crystal & case & method & remark & result \\
\hline
a-Si$_{3}$N$_{4}$ slab terminated by NH$_{2}$ (4.3 nm⁻²) and NH (4.3 nm⁻²) & H2O adsorbed on a full inhibitor layer of 1,2,4-triazole (bound by triazole + NH2* → C2H2N3* + NH3; 3.4 per nm²), 1.16 nm² surface unit cell, gas-phase pressure of 10 Pa & transition-state theory on r2SCAN+rVV10 & this method missed its lab check on layers' densities and losses; one patch of a glass that a learned potential made; the slab has a lower form & log10 of the equilibrium site occupancy (fraction of sites) by the intact molecule at 250 °C, neglecting reactions -5.1 \\
dried amorphous SiO$_{2}$ with 1.4 × 10¹⁴ free OH/cm² and strained, exposed surface Si & reaction O-H* + Hf(MeCp)2Me(OMe) → O-Hf(MeCp)2(OMe)* + CH4 (Hf(MeCp)2Me(OMe) = methoxo(methyl)bis(methylcyclopentadienyl)hafnium), surface cell area 1.45 nm² & ωB97M-V//r2SCAN+rVV10 & r2SCAN+rVV10 missed its lab check on barriers; one patch of a glass that a learned potential made; the slab has a lower form & activation energy from the adsorbed state 1.97 eV; saddle-point energy relative to the isolated reactants -0.43 eV \\
bare W(110) surface & reaction Mo(C6H6)2 → C12H11Mo* + H* (by C-H scission) at a full inhibitor layer of acetylacetone (enol) (bound by Hacac → C5H7O2* + ½ H2; 2.7 per nm²), surface cell area 1.48 nm² & optB88-vdW//r2SCAN+rVV10 & not checked against measurements; an unconfirmed saddle; the top may be a constrained point on the way into the layer & activation energy from the adsorbed state 3.38 eV \\
(110) face of silicon in which every outermost atom carries one hydrogen atom & reaction Si-H* + Ru(dmbd)(CO)3 → Si-Ru(CO)3(dmbd·H)* (Ru(dmbd)(CO)3 = tricarbonyl(2,3-dimethylbutadiene)ruthenium), 1.25 nm² surface unit cell, gas-phase pressure of 10 Pa & transition-state theory on optB88-vdW//r2SCAN+rVV10 & r2SCAN+rVV10 missed its lab check on sticking probabilities; the product can fall back, so it assumes a further step that takes 1 s; with estimated vibrations & log10 of the site-normalised net rate (s⁻¹) at 150 °C, parallel reactions not considered -16.7; log10 of the site-normalised net rate (s⁻¹) at 250 °C, parallel reactions not considered -16.1; log10 of the site-normalised net rate (s⁻¹) at 350 °C, parallel reactions not considered -15.7; log10 of the site-normalised net rate (s⁻¹) at 450 °C, parallel reactions not considered -15.4 \\
disordered RuO$_{2}$ layer on Ru(0001), with 3.8 OH per nm² (a model of ruthenium's native oxide) & reaction Ru(EtCp)2 → C14H17Ru* + H* (by C-H scission; Ru(EtCp)2 = bis(ethylcyclopentadienyl)ruthenium) at a full inhibitor layer of bis(dimethylamino)dimethylsilane (bound by SiMe2(NMe2)2 + H* → SiC4H12N* + C2H7N; 1.9 per nm²), less one molecule per cell,, surface cell area 1.57 nm² & rev-vdW-DF2//r2SCAN+rVV10 & not checked against measurements; its electronic state is in doubt; one patch of a glass that a learned potential made & final-state energy with products adsorbed, relative to reactants at infinite separation 0.29 eV \\
clean TiN (100) facet & bis(ethylcyclopentadienyl)ruthenium adsorbed on a full inhibitor layer of phenylphosphonic acid (bound by PhPO3H2 → PC6H6O3* + ½ H2; 4.5 per nm²), less one molecule per cell,, 1.78 nm² surface unit cell, gas-phase pressure of 10 Pa & transition-state theory on rev-vdW-DF2//r2SCAN+rVV10 & not checked against measurements; with estimated vibrations & log10 of the equilibrium site occupancy (fraction of sites) by the intact molecule at 250 °C, neglecting reactions -9.3 \\
bare Pt(111) surface & reaction HfCp(NMe2)3 → C11H22HfN3* + H* (by C-H scission; HfCp(NMe2)3 = (cyclopentadienyl)tris(dimethylamido)hafnium), surface cell area 1.07 nm² & optB88-vdW//r2SCAN+rVV10 & not checked against measurements; its electronic state is in doubt & energy of the adsorbed products relative to the separated reactants, with surface annealing -2.86 eV \\
bare Ru(0001) & RuO4 adsorbed on a full inhibitor layer of octylphosphonic acid (bound by OctPO3H2 → PC8H18O3* + ½ H2; 5.7 per nm²), less one molecule per cell,, 1.57 nm² cell, gas at 10 Pa & transition-state theory on optB88-vdW//r2SCAN+rVV10 & not checked against measurements; the adsorbed precursor is ionized, so this holds only at about one per cell; the reference layer relaxed to a lower form; with estimated vibrations & log10 of the equilibrium site occupancy (fraction of sites) by the intact molecule at 250 °C, neglecting reactions 0.0 \\
amorphous HfO2 with 6.7 OH per nm² & reaction O-[C3H9Si]* + Hf(OiPr)4 → O-Hf(OiPr)3* + [C3H9Si]OiPr (Hf(OiPr)4 = tetraisopropoxohafnium) at a full inhibitor layer of (dimethylamino)trimethylsilane (bound by SiMe3(NMe2) + H* → SiC3H9* + C2H7N; 2.5 per nm²), less one molecule per cell,, 1.19 nm² cell, gas at 10 Pa & transition-state theory on optB88-vdW//r2SCAN+rVV10 & not checked against measurements; an upper limit; one patch of a glass that a learned potential made; with estimated vibrations & log10[k$_{des}$(product) (s⁻¹)] at 250 °C 11.9; lg of the reactive collision probability at the surface at 250 °C 0.0 \\
amorphous MoO3 with 4.1 OH per nm² (a model of molybdenum's native oxide), carrying the product of O-H* + Ru(dmpd)2 → O-Ru(dmpd)* + Hdmpd & H2 adsorbed, surface cell area 1.46 nm² & HSE06-D3(BJ)//r2SCAN+rVV10 & not checked against measurements; one patch of a glass that a learned potential made; the precursor's own reaction is doubtful & molecular ΔE$_{ads}$ (negative for binding) -0.17 eV \\
bare Cu(111) & reaction C12H28NSi* + H2 → SiMe2(nOct)(NMe2) + H* at a full inhibitor layer of (dimethylamino)dimethyl(octyl)silane (bound by SiMe2(nOct)(NMe2) → SiC12H28N* + ½ H2; 1.3 per nm²), 1.48 nm² cell, gas at 10 Pa & transition-state theory on rev-vdW-DF2//r2SCAN+rVV10 & r2SCAN+rVV10 missed its lab check on layers' densities and losses & Arrhenius activation energy of the gaseous product's desorption step, 250 °C 1.29 eV; log10[k$_{des}$(product) (s⁻¹)] at 250 °C 7.8 \\
bare NiSi(010), in the setting Pnma, whose b is the shortest axis & reaction Ru(tmm)(CO)3 → Ru(tmm)(CO)2* + CO* (Ru(tmm)(CO)3 = tricarbonyl(trimethylenemethane)ruthenium) at a full inhibitor layer of butanethiol (bound by BuSH → C4H9S* + H*; 4.4 per nm²), 1.13 nm² cell, gas at 10 Pa & transition-state theory on rev-vdW-DF2//r2SCAN+rVV10 & not checked against measurements; a by-product's leaving isn't counted; the product can fall back, so it assumes a further step that takes 1 s; the slab has a lower form; with estimated vibrations & log10 of the site-normalised net rate (s⁻¹) at 150 °C, parallel reactions not considered -31.9; log10 of the site-normalised net rate (s⁻¹) at 250 °C, parallel reactions not considered -28.8; log10 of the site-normalised net rate (s⁻¹) at 350 °C, parallel reactions not considered -26.7 \\
a-Al$_{2}$O$_{3}$ slab with 7.2 surface OH per nm² & reaction MoF6 → MoF5* + F* at a full inhibitor layer of butylphosphonic acid (bound by BuPO3H2 + OH* → PC4H10O3* + H2O; 5.4 per nm²), less one molecule per cell,, surface cell area 1.11 nm² & HSE06-D3(BJ)//r2SCAN+rVV10 & not checked against measurements; a higher saddle may lie on the way; an unconfirmed saddle; one patch of a glass that a learned potential made; the reference layer relaxed to a lower form; the slab has a lower form & inhibitor-induced shift in transition-state energy (inhibited minus uninhibited surface, each at its best site) 1.31 eV \\
Mo(110), with half a layer of O in threefold hollows (2×1) & MoO2Cl2 adsorbed, 1.12 nm² cell & r2SCAN+rVV10 & not checked against measurements; a bond of the adsorbed molecule is much longer than in the gas & molecular ΔE$_{ads}$ (negative for binding) -2.54 eV \\
a-InGaZnO$_{4}$ slab with 6.9 surface OH per nm² & reaction RuCp2 → Ru(C5H5)* + C5H5* (RuCp2 = bis(cyclopentadienyl)ruthenium), 1.16 nm² surface unit cell, gas-phase pressure of 10 Pa & transition-state theory on r2SCAN+rVV10 & this method missed its lab check on sticking probabilities; one patch of a glass that a learned potential made; other bonds change too; the product can fall back, so it assumes a further step that takes 1 s; the saddle may be that of another motion; the slab has a lower form; with estimated vibrations & log10 of the site-normalised net rate (s⁻¹) at 150 °C, parallel reactions not considered -25.5; log10 of the site-normalised net rate (s⁻¹) at 250 °C, parallel reactions not considered -23.3; log10 of the site-normalised net rate (s⁻¹) at 350 °C, parallel reactions not considered -21.7; log10 of the site-normalised net rate (s⁻¹) at 450 °C, parallel reactions not considered -20.6 \\